formula & space group & method & ΔE (vs. P4/nmm phase) [meV per atom] \\
\hline
BiOF & Pbcm & DFT (r2SCAN) & -2.07 \\